bare amorphous InGaZnO4, surface Zn atom (bonded to 3 O, and to Cl of the adsorbate; 2.7 Å below the adsorbate-free surface's top heavy atom) beside intact adsorbed BCl3, coverage 0.86 per nm² / PBEsol ΔSCF on r2SCAN+rVV10 geometries (remark: its lab check passed, but had no case like this; one small patch, and a learned potential made the glass; partly dissociated, with a bond stretched by over 18%; at best metastable, as a reacted form is lower) / Zn 2p3/2 binding energy shift relative to the substrate peak 0.24 eV
fluorinated wurtzite ZnO(10-10), with 11.9 F per nm², surface Zn atom (bonded to 3 O, and to Cl of the adsorbate; 2.6 Å below the adsorbate-free surface's top heavy atom) beside reacted MoO2Cl2 (split into ClMoO2 (on F, O and Zn) and Cl (on Zn)), surface coverage 0.75 nm⁻² / HSE06 ΔSCF on r2SCAN+rVV10 geometries (remark: its lab check passed, but had no case like this; the surface is metastable, as it has a lower form; other products may be lower) / Zn 2p3/2 binding energy shift relative to the substrate peak 0.22 eV